Computed values

At the r2SCAN level, trigonal PdNiSi(11-20) surface [P3m1] (5.9 Å film) shows a work function Φ of 4.70 eV. According to PBE, NaCl-type cadmium(II) sulfide(110) surface (9.5 Å film) has a work function Φ of 4.95 eV. In experiments on CdS (P63mc), the work function is 4.7 eV.